Simulation summary

HSE06 on r²SCAN geometries predicts that a Zn atom (bonded to 4 O at 1.88 to 2.19 Å) in amorphous In-Ga-Zn oxide (In:Ga:Zn = 1:1:4) (defect-free, quenched sample 4) (remark: such values missed their lab check; a learned potential made the glass) has a ⁶⁷Zn C_Q of -33.1 MHz.
HSE06 on r²SCAN geometries predicts that a Zn atom (bonded to 4 O; 2.55 Å from the defect) at an O vacancy holding one H (charge -1; as H on metal; the missing O was bonded to 1 In, 1 Ga and 2 Zn; nearest metals In at 1.4 Å, In at 2.1 Å, In at 2.1 Å, Zn at 3.0 Å and Ga at 3.4 Å) in amorphous In-Ga-Zn oxide (In:Ga:Zn = 4:2:3) (remark: such values missed their lab check; a learned potential made the glass; metals trap two of the electrons, and in HSE06 such forms are almost never as stable as charge +1) has a ⁶⁷Zn C_Q of 45.9 MHz.